Computed values

Formula  Case  Theory  Workfunction [eV]
Ta2SiS2  sheet, two layers, turned 180°, S over S  r²SCAN  5.23